| Crystal | System | Method | Remark | Result |
|---|---|---|---|---|
| gaseous Ga2(C4H10N2O2)(iPr)4 (C4H10N2O2 has SMILES CN([O-])CCN(C)[O-]) | from the crystal with space group P-1, 2 formula units per primitive cell | rev-vdW-DF2 | - | μ 4.21 D; Ga-O bond length (avg.) 1.941 Å; Ga-C bond length (avg.) 1.999 Å; Ga-N bond length (avg.) 2.109 Å |
| an isolated pair of neutral Br and Ir atoms | lowest electronic state found, positive if the Ir end is positive | scalar-relativistic r2SCAN | - | dipole moment at R = 0.8 Å -1.43 D; dipole moment at R = 0.9 Å -0.40 D; dipole moment at R = 1 Å -1.08 D; dipole moment at R = 1.1 Å -0.96 D; dipole moment at R = 1.2 Å -0.36 D; dipole moment at R = 1.3 Å 0.00 D |
| gaseous [B(NEt2)3]2 | - | PBE0-D3(BJ) | - | μ 0.22 D; highest occupied molecular orbital eigenvalue, ε_HOMO -5.72 eV; computed ε_LUMO − ε_HOMO 5.43 eV; zero-point vibrational correction 2238.0 kJ mol⁻¹; standard molar entropy S°_m(298 K) 1014 J/(mol K); harmonic wavenumber of the strongest infrared band 1466 cm⁻¹ |
| gaseous SnMe3(CF3) | - | PBE0-D3(BJ) | - | μ 3.35 D; highest occupied molecular orbital eigenvalue, ε_HOMO -8.15 eV; computed ε_LUMO − ε_HOMO 7.65 eV; zero-point vibrational correction 318.9 kJ mol⁻¹; standard molar entropy S°_m(298 K) 462 J/(mol K); harmonic wavenumber of the strongest infrared band 1094 cm⁻¹ |
| gaseous Si(CH3)4 | - | ωB97X-D3(BJ) | - | μ 0.00 D |
| isolated neutral Cu–Mo atom pair | lowest electronic state found, positive if the Mo end is positive | scalar-relativistic r2SCAN | - | dipole moment at R = 0.7 Å 3.66 D; dipole moment at R = 0.8 Å 4.06 D; dipole moment at R = 0.9 Å 4.30 D; dipole moment at R = 1 Å 4.27 D; dipole moment at R = 1.1 Å 4.09 D; dipole moment at R = 1.2 Å 3.87 D |
| gaseous SnMeF3 | name: trifluoro(methyl)tin | ωB97M-V without VV10//ωB97X-D3(BJ) | - | dipole moment μ 4.64 D |
| isolated neutral P–Ag atom pair | lowest electronic state found, positive if the Ag end is positive | scalar-relativistic r2SCAN | - | dipole moment at R = 1.2 Å 0.24 D; dipole moment at R = 1.3 Å 0.68 D; dipole moment at R = 1.4 Å 1.08 D; dipole moment at R = 1.5 Å 1.45 D; dipole moment at R = 1.6 Å 1.80 D; dipole moment at R = 1.8 Å 2.34 D |
| gaseous C12H27S3Sb (SMILES CC(C)(C)[S][Sb]([S]C(C)(C)C)[S]C(C)(C)C) | from the crystal with space group P63, 2 formula units per primitive cell, an ordered model of a disordered crystal | rev-vdW-DF2 | - | μ 3.36 D; Sb-S bond length (avg.) 2.453 Å |
| gaseous SeCl(NMe2) | name: chloro(dimethylamido)selenium | ωB97M-V without VV10//ωB97X-D3(BJ) | - | dipole moment μ 2.54 D |
| gaseous HfCl3(OtBu) | name: (tert-butoxo)trichlorohafnium | ωB97M-V without VV10//ωB97X-D3(BJ) | - | dipole moment μ 3.80 D |
| gaseous HfCl3(OH) | name: trichloro(hydroxo)hafnium | ωB97M-V without VV10//ωB97X-D3(BJ) | - | dipole moment μ 2.79 D |
| isolated neutral P–Ba atom pair | lowest electronic state found, positive if the Ba end is positive | scalar-relativistic r2SCAN | - | dipole moment at R = 0.6 Å 2.47 D; dipole moment at R = 0.7 Å 2.86 D; dipole moment at R = 0.8 Å 4.22 D; dipole moment at R = 0.9 Å 4.59 D; dipole moment at R = 1 Å 3.44 D; dipole moment at R = 1.1 Å 2.60 D |
| gaseous SnH(CH3)3 | - | ωB97X-D3(BJ) | - | μ 0.63 D |
| gaseous RuH(OSi(NH2)3)(dmbd)(CO)2 | dmbd: 2,3-dimethylbutadiene | ωB97X-D3(BJ) | - | μ 3.51 D |
| gaseous Mn(CO)4 | name: tetracarbonylmanganese | ωB97M-V without VV10//ωB97X-D3(BJ) | a ground state's spin is unsure | dipole moment μ 0.01 D |
| gaseous GeCl4(NCMe) | NCMe: acetonitrile | PBE0-D3(BJ) | - | μ 3.46 D; highest occupied molecular orbital eigenvalue, ε_HOMO -9.45 eV; computed ε_LUMO − ε_HOMO 7.00 eV; zero-point vibrational correction 135.8 kJ mol⁻¹; standard molar entropy S°_m(298 K) 489 J/(mol K); harmonic wavenumber of the strongest infrared band 450 cm⁻¹ |
| gaseous SiCl2 | - | PBE0-D3(BJ) | - | μ 0.90 D; highest occupied molecular orbital eigenvalue, ε_HOMO -7.79 eV; computed ε_LUMO − ε_HOMO 4.89 eV; zero-point vibrational correction 7.3 kJ mol⁻¹; standard molar entropy S°_m(298 K) 282 J/(mol K); harmonic wavenumber of the strongest infrared band 512 cm⁻¹ |
| an isolated pair of neutral Ni and Rb atoms | lowest electronic state found, positive if the Rb end is positive | scalar-relativistic r2SCAN | - | dipole moment at R = 1.2 Å 3.59 D; dipole moment at R = 1.3 Å 3.99 D; dipole moment at R = 1.4 Å 4.37 D; dipole moment at R = 1.5 Å 4.71 D; dipole moment at R = 1.6 Å 5.02 D; dipole moment at R = 1.8 Å 5.52 D |
| gaseous SnMe3(O2CH) | - | PBE0-D3(BJ) | - | μ 2.38 D; highest occupied molecular orbital eigenvalue, ε_HOMO -7.83 eV; computed ε_LUMO − ε_HOMO 7.36 eV; zero-point vibrational correction 345.9 kJ mol⁻¹; standard molar entropy S°_m(298 K) 450 J/(mol K); harmonic wavenumber of the strongest infrared band 1740 cm⁻¹ |
| gaseous Ta(C19H33N3)(NMe2)3 (C19H33N3 has SMILES C1CCC(N=C([N-]C2CCCCC2)[N-]C2CCCCC2)CC1) | from the crystal with space group P-1, 2 formula units per primitive cell | rev-vdW-DF2 | - | μ 4.56 D; Ta-N bond length (avg.) 2.032 Å |
| gaseous [GaH2Cl]2 | - | PBE0-D3(BJ) | - | μ 0.00 D; highest occupied molecular orbital eigenvalue, ε_HOMO -8.42 eV; computed ε_LUMO − ε_HOMO 7.39 eV; zero-point vibrational correction 83.6 kJ mol⁻¹; standard molar entropy S°_m(298 K) 370 J/(mol K); harmonic wavenumber of the strongest infrared band 707 cm⁻¹ |
| gaseous Ta(SiH3)Cl4 | name: tetrachloro(silyl)tantalum | ωB97M-V without VV10//ωB97X-D3(BJ) | - | dipole moment μ 0.39 D |
| gaseous MgCl(OSiMe3) | name: chloro(trimethylsiloxo)magnesium | ωB97M-V without VV10//ωB97X-D3(BJ) | - | dipole moment μ 0.98 D |
| gaseous WCl4(OiPr)2 | - | PBE0-D3(BJ) | - | μ 1.45 D; highest occupied molecular orbital eigenvalue, ε_HOMO -8.26 eV; computed ε_LUMO − ε_HOMO 4.00 eV; zero-point vibrational correction 533.0 kJ mol⁻¹; standard molar entropy S°_m(298 K) 584 J/(mol K); harmonic wavenumber of the strongest infrared band 1024 cm⁻¹ |
| gaseous Hf(OOSi(OSiH3)3)I3 | - | ωB97X-D3(BJ) | - | μ 4.92 D |
| gaseous Ta(C2H6Te)Cl5 (C2H6Te has SMILES C[Te]C) | from the crystal with space group Cmc21, 2 formula units per primitive cell | rev-vdW-DF2 | - | μ 4.95 D; minimum harmonic wave number 35 cm⁻¹; Ta-Cl bond length (avg.) 2.331 Å; Ta-Te bond length (avg.) 3.027 Å |
| gaseous GaMe(NMe2)2 | - | PBE0-D3(BJ) | - | μ 0.22 D; highest occupied molecular orbital eigenvalue, ε_HOMO -5.65 eV; computed ε_LUMO − ε_HOMO 5.35 eV; zero-point vibrational correction 524.5 kJ mol⁻¹; standard molar entropy S°_m(298 K) 471 J/(mol K); harmonic wavenumber of the strongest infrared band 2963 cm⁻¹ |
| gaseous SiHBr3 | - | PBE0-D3(BJ) | - | molecular dipole moment 0.62 D; orbital energy of the HOMO, ε_HOMO -8.55 eV; computed HOMO–LUMO separation 7.35 eV; vibrational energy at 0 K 32.9 kJ mol⁻¹; S° at 298 K 348 J/(mol K) |
| gaseous BH2(OSiMe3) | - | PBE0-D3(BJ) | - | μ 1.83 D; highest occupied molecular orbital eigenvalue, ε_HOMO -7.95 eV; computed ε_LUMO − ε_HOMO 7.49 eV; zero-point vibrational correction 358.8 kJ mol⁻¹; standard molar entropy S°_m(298 K) 399 J/(mol K); harmonic wavenumber of the strongest infrared band 1409 cm⁻¹ |
| isolated neutral Si–Rb atom pair | lowest electronic state found, positive if the Rb end is positive | scalar-relativistic r2SCAN | - | dipole moment at R = 0.2 Å 1.69 D; dipole moment at R = 0.25 Å 1.09 D; dipole moment at R = 0.3 Å 0.73 D; dipole moment at R = 0.35 Å 0.87 D; dipole moment at R = 0.4 Å 1.22 D; dipole moment at R = 0.45 Å 1.46 D |
| gaseous AlH(SiF2CH3)(CH3) | - | ωB97X-D3(BJ) | - | μ 1.86 D |